r2SCAN meta-GGA run on Mg4CuIn (space group C2/c) finished: a-axis length = 8.003 angstrom, unit-cell edge length b = 12.46 angstrom, unit-cell edge length c = 5.262 angstrom